Computed values

| Formula | Case | Functional | Remark | Bader charge of Ti (ground state) [e] |
|---|---|---|---|---|
| hydroxyl-covered anatase TiO2(001) with a terminal OH density of 4.7 × 10¹⁴ cm⁻² | surface Ti atom (bonded to 4 O, and to 2 F of the adsorbate; 1.7 Å below the adsorbate-free surface's top heavy atom) beside reacted NF3 (split into NO (with O from the slab, with no bond to the surface) and 3 × F (on Ti)), coverage = 0.78/nm2 | r²SCAN on r²SCAN+rVV10 geometries | the real surface's full reconstruction is left out; other products may be lower | 2.38 |
| chlorinated α-Al2O3(0001) surface holding 5.1 bridging OH and 5.1 terminal Cl per nm² | Ti atom (in C9H21O3Ti; bonded to 3 O, and to 3 O of the surface) of the adsorbed product of the step O-H* + Ti(OiPr)4 → O-Ti(OiPr)3* + iPrOH, coverage = 0.73/nm2 | r²SCAN on r²SCAN+rVV10 geometries | the product may have lower forms | 2.24 |